{"compound": "K2NaI2Br", "space_group": "Immm, orthorhombic", "method": "vdW-DF", "incompressibility [GPa]": 16}